First-principles data

| formula | space group | functional | result |
|---|---|---|---|
| FeSi4P4 | P1 | DFT (r2SCAN) | density 3.39 g/cm³; energy above competing phases -24 meV/atom; cohesive energy 4.36 eV/atom |
| Ti5Si3B | P63/mcm | DFT (r2SCAN) | density 4.43 g/cm³; energy above competing phases 33 meV/atom; cohesive energy 5.67 eV/atom; states at Fermi level 0.70 per eV per atom |